DFT results

Ba2SiS5 (space group Cm) was studied in DFT (PBEsol), where its mean shortest distance from S to any other atom equals 2.101 angstrom.